C14H12N4PbS2 (Pc) was studied in r2SCAN+rVV10, where its gap slope with pressure equals -110 meV/GPa, its calculated gap slope with log volume equals 1.30 eV, its calculated least direct gap slope with log volume equals 0.89 eV and its hydrostatic bulk modulus equals 11.8 GPa.
RaCuCmSe3 (Cmcm) was studied in r2SCAN+rVV10, where its energy above hull equals 0.0 meV/atom, its cohesive energy equals 4.76 eV/atom, its density equals 7.91 g/cm³, its net moment equals 0.00 μB per formula unit and its formation energy with spin-orbit coupling equals -1.737 eV/atom.